Calculated properties

As measured, ZnS (phase not stated) has a band gap of 3.6 eV (bulk). We ran PBE+D3 on 18R-zinc(II) sulfide and found that its computed width of the largest electronic gap close to EF is 2.557 eV and its computed highest occupied to lowest unoccupied eigenvalue gap is 2.557 eV.
We ran GGA-PBEsol on Mn substituting for Fe in B2 FeCo (Pm-3m) (1 in 16) and found that its substitution energy E_sub is 0.0 eV.
We ran LDA on a (100)-oriented GaAl₂P₃ surface (I-4m2) (slab thickness = 3.9 Å) (remark: doubtful: it includes the strain energy of another functional's geometry) and found that its surface energy σ is 0.9 J/m2.
We ran GGA-PBEsol on CaCuP (P6₃/mmc) (remark: doubtful) and found that its DOS within ~0.4 eV of EF is 0.133 states/eV per atom.
We ran WC on cadmium on the indium site (next to 6 Sb) in indium(III) antimonide (InSb) (Cmcm) (substitution level 1/12) (remark: doubtful: it includes the strain energy of another functional's geometry) and found that its substitution energy E_sub is 0.2 eV.
We ran rev-vdW-DF2 on GeS (R3m) and found that its Hill shear modulus is 28.56 GPa, its Young's modulus (Voigt–Reuss–Hill average) is 70.37 GPa, its C11 is 106.3 GPa, its C12 is 30.40 GPa, its C13 is 28.48 GPa and its C33 is 43.89 GPa.
We ran SevenNet-0 (machine-learned potential) on N substituting for O (site 2 of 6) in MgCdZn6O8 (Cm) (1 in 16) and found that its substitution energy E_sub is 4.3 eV.
We ran PBE0 on PbHg₂Zn₃Se₆ (Cm) and found that its computed VBM–CBM gap is 2.4 eV.